Simulation summary

Task: estimate the TM result for La$_2$ZnPtO$_6$ [R$\bar{3}$].
Answer: ΔH$_f$ -2.33 eV atom⁻¹